* δ-NbNi<sub>3</sub>: r2SCAN+rVV10 mean density of states in a window of roughly ±0.2 eV centred on E<sub>F</sub> 0.610 states/eV per atom
* rock-salt LuBi (space group Fm-3m), (001) surface, 9.2 Å film: PBEsol mean density of states in a window of roughly ±0.2 eV centred on E<sub>F</sub> 0.164 states/eV per atom
* delta-AuSn: PBEsol mean density of states in a window of roughly ±0.2 eV centred on E<sub>F</sub> 0.320 states/eV per atom, Fermi velocity averaged over the Fermi surface 11.42 10⁵ m/s
* WNb (space group Cmmm), (010) slab, 4.6 Å film: PBE mean density of states in a window of roughly ±0.2 eV centred on E<sub>F</sub> 1.275 states/eV per atom